## ScSiS3 (P-31m)
HSE06+D3 results
calculated lowest direct band-gap energy E_dir: 1.992 eV
G_Hill: 15.99 GPa
VRH Young's modulus: 40.18 GPa
elastic constant C11: 119.7 GPa
elastic constant C12: 27.70 GPa
elastic constant C13: 4.47 GPa